Calculated properties

When the fcc Cu Σ9 (221)[11̄0] symmetrical tilt grain boundary containing W (on Cu sites, solute coverage 1.3 atoms/nm²) is calculated with r2SCAN meta-GGA, the nearest-neighbour W–Cu spacing (minimum) is 2.56 Å, the Bader charge of the W solute is 0.59 e and the expansion normal to the boundary relative to the clean boundary is 0.05 Å.